DD-PBE0 on HSE06 geometries predicts that interstitial O in α-Al2O3 (space group R-3c) (charge +1, spin 1/2, about C1 symmetry) has a summed spin population Σρ(Al) of -0.01 electrons and a summed spin population Σρ(O) of 1.00 electrons.